{"compound": "the reaction Mo((CH3)3CN)* → Mo* + (CH3)3CN* on Mo/N-terminated β-Mo2N(001)", "method": "harmonic transition-state theory on rev-vdW-DF2", "remark": "this method missed its lab check on barriers; the program warned about an electronic state; the barrier may be too low, as DFT didn't follow the whole path", "log10(k_1/s⁻¹), forward step, T = 200 °C": 2.0, "log10(k_1/s⁻¹), forward step, T = 300 °C": 4.0, "log10(k_1/s⁻¹), forward step, T = 400 °C": 5.3}
{"compound": "a free-standing (110) film of 2 cation layers cut from non-polar orthorhombic (Pbcn) Hf0.5Zr0.5O2", "system": "indexed on a 5.0 × 5.7 × 5.2 Å cell, Hf and Zr in alternate planes, bare", "method": "r2SCAN+rVV10", "remark": "not checked against measurements; the film left that phase as it relaxed, and what it became depends on the search", "average bond length d_avg in cation layer 1 from the surface (mean of both sides of the slab) [angstrom]": 2.081}
{"compound": "gallium zinc oxide (amorphous, 5 Ga per 1 Zn)", "system": "O atom (bonded to 2 Ga; 3.14 Å from the defect) at an O vacancy holding one H (charge -1; as H on metal; the missing O was bonded to 3 Ga; nearest metals Ga at 1.5 Å, Ga at 1.7 Å, Ga at 1.9 Å, Ga at 3.3 Å and Ga at 3.5 Å)", "method": "LAK on r2SCAN geometries", "remark": "such values missed their lab check; a learned potential made the glass; metals trap two of the electrons, and in HSE06 such forms are almost never as stable as charge +1; the sign means little, as η is near 1", "¹⁷O C_Q [MHz]": -4.74}
{"compound": "2×1 reconstruction of the clean Si(001) surface", "system": "reaction NH3(g) → NH2* + H* (dissociative adsorption) at the two atoms of one dimer (bare Ge and bare Ge), 2.36 nm² surface cell", "method": "transition-state theory on r2SCAN+rVV10", "remark": "this method missed its lab check on barriers", "lg(r/s⁻¹) per free surface site, gas → TS, 1 Torr, 600 °C": 2.1, "lg(r/s⁻¹) per free surface site, gas → TS, 1 Torr, 800 °C": 2.2, "lg(r/s⁻¹) per free surface site, gas → TS, 1 Torr, 1000 °C": 2.3}
{"compound": "CH-covered Hf/N-terminated HfN(100)", "system": "surface cell area 1.03 nm²", "method": "rev-vdW-DF2", "remark": "not checked against measurements; the program warned about an electronic state", "mean formation energy per adsorbate at 1.0 per nm², against CH₄(g) and H₂(g) [eV]": 2.10, "mean formation energy per adsorbate at 5.8 per nm², against CH₄(g) and H₂(g) [eV]": 1.95, "mean formation energy per adsorbate at 7.8 per nm², against CH₄(g) and H₂(g) [eV]": 1.93, "mean formation energy per adsorbate at 8.8 per nm², against CH₄(g) and H₂(g) [eV]": 1.99, "mean formation energy per adsorbate at 9.7 per nm², against CH₄(g) and H₂(g) [eV]": 2.11}
{"compound": "bixbyite indium oxide", "space_group": "Ia3̄, No. 206", "system": "Fe replacing In (Fe_{In}), charge +2, spin 3/2, on the In site with 6 O at a mean 2.18 Å, about S6 symmetry, nucleus: O with 4 In at 2.11 to 2.25 Å, 4.02 Å from the atom with the most spin, mean of 6 alike", "method": "r2SCAN on HSE06 geometries", "remark": "in a test radical the isotropic part was over 25% off the all-electron value", "¹⁷O isotropic hyperfine coupling constant [MHz]": -0.51, "A_dip(¹⁷O) (A∥ = A_iso + 2A_dip) [MHz]": -0.45}
{"compound": "V_O near the a-HfO₂/a-InGaZnO₄ interface", "system": "2.4 Å into the a-InGaZnO₄ from interface 1", "method": "HISS", "remark": "one site in one model; one charge is only metastable; the glass itself may hold the carrier; includes a wider rearrangement of the stack; a lower structure may be missing; the same calculation in HSE06 missed its lab check", "thermodynamic transition level ε(+2/0) relative to the valence band maximum of amorphous InGaZnO₄ [eV]": 3.78}
{"compound": "methylated amorphous SiO₂ with 2.8 Si-CH₃/nm² and 1.4 OH/nm² (model of SiOCH)", "system": "reaction O-[C3H9Si]* + RuCpEt(CO)2 → O-Ru(C5H5)(CO)2* + [C3H9Si]Et (RuCpEt(CO)2 = dicarbonyl(cyclopentadienyl)(ethyl)ruthenium) at a full inhibitor layer of (dimethylamino)trimethylsilane (bound by SiMe3(NMe2) + H* → SiC3H9* + C2H7N; 0.7 per nm²), 1.45 nm² surface unit cell, gas-phase pressure of 10 Pa", "method": "transition-state theory on r2SCAN+rVV10", "remark": "not checked against measurements; a higher saddle may lie on the way; a spectator ligand has slipped on or left its metal; one patch of a glass that a learned potential made; the slab may have a lower form; with estimated vibrations", "log10(net TOF / s⁻¹) at 150 °C, without competing reactions": -37.8, "log10(net TOF / s⁻¹) at 250 °C, without competing reactions": -30.9, "log10(net TOF / s⁻¹) at 350 °C, without competing reactions": -26.2}
{"compound": "amorphous SiBCN with 8 at.% H (Si₂₈B₂₄N₅₄C₈H₁₀ model)", "system": "reaction Si-N + H2O → Si-OH + H-N of one molecule with one Si-N bond, at one 1.74 Å bond picked as typical, with the attacked Si bonded to 4 N, and the leaving N to 1 B and 2 Si at angles of 116° and 121° to the bond, in the product", "method": "r2SCAN+rVV10", "remark": "the glass is a bond-switching model; other bonds change too; the attacked bond doesn't fully break", "distance of the departing nitrogen atom from the attacked silicon atom [angstrom]": 1.96, "d(Si–O) between the attacked atom and the O from the molecule [angstrom]": 1.70, "separation between the incoming molecule's O and the transferred H [angstrom]": 3.46, "interatomic distance between the departing N and the migrating H [angstrom]": 1.07}
{"compound": "cubic diamond (carbon)", "system": "substitutional Ga (Ga_{C}), -1 charge state, excluding phonon scattering by free carriers", "method": "HSE06 (partly with r2SCAN force constants) + T-matrix and Boltzmann transport", "remark": "the same calculation in r2SCAN missed its lab check on dopants that give free carriers; rough, as it's largely extrapolated to long waves", "lattice thermal conductivity at 300 K for a defect concentration of 1 × 10²¹ cm⁻³ [W/m·K]": 190}
{"compound": "loss of one Cl atom from adsorbed Nb(CH₃)₂Cl to the surface, forming Nb(CH₃)₂* and Cl*, on Si-terminated NbSi₂(101̄2)", "method": "RPBE//rev-vdW-DF2", "remark": "this method puts whole depositions too far uphill; the surface itself rearranges; a bond is so stretched that an adsorbate may be little more than its pieces", "surface reaction energy ΔE, each adsorbate in its own cell [eV]": 0.04}
{"compound": "AlN(101̄0) with all Al on-top sites singly occupied by NH₂ and all N on-top sites by H", "system": "band of the symmetric N-H stretch of weakly hydrogen-bonded NH2 bonded to Al (4 modes per cell) at the reacting site after the step N-H* + MoO2Cl2 → N-MoO2Cl* + HCl, cell area 0.9 nm²", "method": "r2SCAN+rVV10", "remark": "the product may have lower forms", "ω_harm (lowest mode of the band) [cm⁻¹]": 3433, "max. harmonic freq. in the band [cm⁻¹]": 3471, "ν̃_harm (E ⊥ surface) [cm⁻¹]": 3455, "harmonic frequency ω as probed by a surface-parallel IR field [cm⁻¹]": 3439}
{"compound": "gamma-brass (Cu₅Zn₈)", "measured": "formation enthalpy = -158 kJ/mol (298 K)", "method": "rev-vdW-DF2", "remark": "not checked against measurements", "E_form [eV atom⁻¹]": -0.10}
{"compound": "gas-phase reaction Ir(EtCp)(C2H4)2 → Ir(C2H4)2 + EtCp", "method": "CCSD(T)//PBE0-D3(BJ)", "remark": "not checked against measurements", "enthalpy of bond dissociation at 298 K [kJ/mol]": 373.2}
{"compound": "amorphous InGaZnO4", "system": "O atom (neighbours Zn at 2.10 Å (which has 4 O), In at 2.11 Å (4 O), In at 2.28 Å (5 O), In at 2.42 Å (5 O); 2.45 Å from the defect) at an O vacancy (charge 0; the missing O was bonded to 3 In; nearest metals In at 1.7 Å, In at 1.8 Å, In at 2.1 Å, Zn at 3.1 Å and In at 3.2 Å)", "method": "r²SCAN", "remark": "not checked against measurements; a learned potential made the glass; with the core hole its sign may differ", "O 1s BE shift (initial state only) vs. mean O BE of the defect-free film [eV]": -0.33, "defect-induced initial-state shift in the O 1s binding energy of the same atom [eV]": 0.61}
{"compound": "Si₂₈B₆P₄O₇₅ model of BPSG with three B and two P for every 14 Si", "system": "reaction B-O + HF → B-F + H-O of one molecule with one B-O bond, for one 1.36 Å B–O bond chosen for a low-energy transition state, attacked B bonded to 3 O, leaving O bonded to 1 B and 1 Si with a bond angle of 139°", "method": "PBE0-D3(BJ) on r2SCAN+rVV10 geometries", "remark": "barely checked against measurements; the glass is a bond-switching model; probably about 0.2 eV too low, to judge by coupled cluster on molecules; the attacked bond doesn't fully break", "saddle-point energy (isolated molecule + pristine glass taken as zero) [eV]": 0.67, "E_TS − E(lowest state of the molecule beside the bond) [eV]": 1.00}
{"compound": "the second transition state in the aqueous cleavage of the Ge-Sn bond of GeF3-SnH3 (a cluster model of GeSn) by F⁻", "system": "3 further explicit waters, etchant at 1 mol/L, associative path; at this point: Ge-O forms", "method": "B3LYP-D4/C-PCM", "Ge–Sn(leaving group) distance [angstrom]": 2.626, "imaginary frequency magnitude [cm⁻¹]": 50, "length of the partially formed Ge-O bond [angstrom]": 2.722, "∠(incoming group···central atom–leaving group) [deg]": 80}
{"compound": "sellaite (magnesium fluoride)", "system": "As interstitial (Asᵢ)", "method": "HSE", "d_NN(As–F) at q = +5 [angstrom]": 1.73, "d_NN(As–F) at q = +3 [angstrom]": 1.82, "d_NN(As–F) at q = +2 [angstrom]": 1.89, "d_NN(As–F) at q = +1 [angstrom]": 1.95, "d_NN(As–F) at q = 0 [angstrom]": 2.02, "d_NN(As–F) at q = -1 [angstrom]": 1.90}
{"compound": "cyclo[CH2CH2CHCHCH] adsorbed on Al/Rh-terminated RhAl(110)", "method": "optB88-vdW//rev-vdW-DF2", "remark": "the same calculation in rev-vdW-DF2 missed its lab check", "formation energy relative to CH₄(g) and H₂(g) [eV]": 4.30}
{"compound": "a C dangling bond (backed by three Si) near the interface of SiO2 on the polar faces of 4H-SiC", "system": "0.8 Å into the 4H-SiC from interface 2, the C face, (000-1), of 4H-SiC against SiO2, total charge 0, reaction: C-H + H′2 → C-H′ + HH′", "method": "HSE06 + transition-state theory with a kT/h prefactor", "remark": "one path at one site in one model; this method missed its lab check", "decadic logarithm of the forward rate constant in 1/s, corrected for zero-point energy, at 125 °C": -31.7, "decadic logarithm of the forward rate constant in 1/s, corrected for zero-point energy, at 400 °C": -13.2, "log10 of the ZPE-corrected reverse rate constant in s⁻¹ at 125 °C": -31.4, "log10 of the ZPE-corrected reverse rate constant in s⁻¹ at 400 °C": -13.1}
{"compound": "zinc oxide", "system": "Mg–Li defect pair (Mg_{Zn}–Li_{Zn}), charge -1, atom: Li with 4 O at 1.97 to 1.98 Å, part of the defect", "method": "r²SCAN", "net Bader charge on Li in the ground state [e]": 0.86}
{"compound": "regular network In-O bond near the interface of a-In₃GaZn₂O₈ with an a-Al₂O₃ overlayer", "system": "1.7 Å into the amorphous In3GaZn2O8 from interface 1, total charge 0, reaction: among the atoms of In-O + HF, a step that breaks In-O, Zn-O, O-Al and O-H and forms Ga-F, In-O, In-O and O-H", "method": "r²SCAN", "remark": "one path at one site in one model; not checked against measurements", "reaction energy, ΔE [eV]": -0.91}
{"compound": "clean (0001) surface of ruthenium", "system": "surface Ru atom (bonded to 9 Ru, and to Cl of the adsorbate; level with the adsorbate-free surface's top heavy atom; one of 6 alike) beside reacted WCl5 (split into Cl3W (on Ru) and 2 × Cl (on Ru)), θ = 0.99 nm⁻²", "method": "PBEsol ΔSCF on r2SCAN+rVV10 geometries", "remark": "its lab check passed, but had no case like this; other products may be lower", "Ru 3d5/2 binding energy (referenced to the Fermi level, calibrated to one measured line) [eV]": 279.71, "Ru 3d5/2 BE shift from the substrate signal [eV]": -0.28}
{"compound": "tetragonal dititanium nitride", "space_group": "P4₂/mnm, No. 136", "system": "Ta replacing Ti (Ta_{Ti})", "method": "RPBE on r2SCAN geometries", "remark": "not checked against measurements", "dissolution energy of Ta with elemental bulk Ta and Ti as reference states [eV]": 0.64}
{"compound": "Si(111) with a single hydrogen atom chemisorbed on each first-layer silicon atom", "system": "etch step (*Si)SiHF2 + H2O(g) → *SiH + SiHF2(OH)(g) (H2O breaking the last Si-Si back bond), 1.15 nm² surface cell", "method": "transition-state theory on RPBE//r2SCAN+rVV10", "remark": "r2SCAN+rVV10 missed its lab check on barriers", "common logarithm of the rate in s⁻¹ per empty site for crossing the barrier from the gas at 1 Torr and 25 °C": -20.6, "common logarithm of the rate in s⁻¹ per empty site for crossing the barrier from the gas at 1 Torr and 250 °C": -10.8, "common logarithm of the rate in s⁻¹ per empty site for crossing the barrier from the gas at 1 Torr and 600 °C": -5.5}
{"compound": "the reaction Si3H8* → SiH3SiH2SiH2* + H* on Si-terminated C54-TiSi2(111) precovered with 10.3 Cl per nm²", "system": "1.36 nm² cell", "method": "RPBE//rev-vdW-DF2", "remark": "the surface itself rearranges; the layer rearranges into a lower form than its reference; an adsorbed state may be short-lived; it may split as it lands; the layer has a lower arrangement that the search missed; counts from the reactant's rearranged layer; the top may be too high, as its layer is in a higher form than the reactant's; may include a further rebuilding of the surface; the reactant is unbound in this method, so this means little", "activation energy from the adsorbed reactant [eV]": 2.95}
{"compound": "5-layer stack of InSe in AbbA BccB CaaC AbbA BccB stacking", "system": "stacking notation starts at the bottom, capitals mark anions", "method": "rev-vdW-DF2", "remark": "not checked against measurements", "ΔV (electrostatic potential averaged over atomic sites, layer 2 − layer 1, counted from the bottom) [mV]": 14.7, "ΔV (electrostatic potential averaged over atomic sites, layer 3 − layer 2, counted from the bottom) [mV]": -2.2, "ΔV (electrostatic potential averaged over atomic sites, layer 4 − layer 3, counted from the bottom) [mV]": -7.3, "ΔV (electrostatic potential averaged over atomic sites, layer 5 − layer 4, counted from the bottom) [mV]": -28.2}
{"compound": "4H-silicon carbide", "system": "Ni interstitial (Niᵢ), each chemical potential set to the energy per atom of the pure element", "method": "HSE", "remark": "a lower state may be missing; a hybrid suits this metal reservoir poorly; not checked against measurements", "defect formation energy at mid-gap [eV]": 3.55, "most stable charge state with the Fermi level at midgap [e]": 0.00, "charge-state +2 formation energy (E_F at the VB maximum) [eV]": 2.45, "charge-state +1 formation energy (E_F at the VB maximum) [eV]": 2.87, "charge-state 0 formation energy (E_F at the VB maximum) [eV]": 3.55}
{"compound": "adsorbed CH₃NH₂ on Sc–Si-terminated ScSi(010) (lattice constants ordered c < a < b)", "method": "r2SCAN+rVV10//rev-vdW-DF2", "remark": "the same calculation in rev-vdW-DF2 missed its lab check on binding energies; the program warned about an electronic state", "G_ads (harmonic), 10 Pa, 200 °C [eV]": -0.04, "G_ads (harmonic), 10 Pa, 300 °C [eV]": 0.19, "G_ads (harmonic), 10 Pa, 400 °C [eV]": 0.42}
{"compound": "the reaction AlCpCl* → Al(Cp)* + Cl* on Al-terminated RuAl(100)", "method": "harmonic transition-state theory on RPBE//rev-vdW-DF2", "log10(k_1/s⁻¹), forward step, T = 200 °C": 10.5, "log10(k_1/s⁻¹), forward step, T = 300 °C": 10.9, "log10(k_1/s⁻¹), forward step, T = 400 °C": 11.1}
{"compound": "the aqueous reaction H2O2 + In(OH)2(NH2)(H2O) → In(OH)2(ONH2)(H2O) + H2O", "system": "undissociated molecules at 1 mol/L in pure water, no explicit solvent", "method": "ωB97M-V/SMD//B3LYP-D4", "remark": "checked against only a few measurements", "G(products) − G(reactants) at 25 °C [kJ/mol]": -70.1, "ΔE_rxn (electronic) [kJ/mol]": -92.9}
{"compound": "a-In–Ga–Zn–O with cation ratio In:Ga:Zn = 1:2:1", "system": "In atom (with a share of the trapped electrons; neighbours O at 2.14, 2.20, 2.25, 2.26 and 2.27 Å; nearest metal Ga at 2.81 Å; 2.0 Å from the defect) at an O vacancy holding one H (charge -1; as H on metal; the missing O was bonded to 1 In, 2 Ga and 1 Zn; nearest metals Ga at 1.8 Å, In at 2.0 Å, In at 2.2 Å, Zn at 2.5 Å and In at 3.2 Å)", "method": "LAK ΔSCF on r2SCAN geometries", "remark": "not checked against measurements; a learned potential made the glass; the structure isn't a minimum in HSE06; metals trap two of the electrons, and in HSE06 such forms are almost never as stable as charge +1; without the cell's charged background, about 0.2 eV higher per unit of positive charge", "XPS chemical shift ΔE_b of the In 3d level relative to its mean in the defect-free film [eV]": -0.51}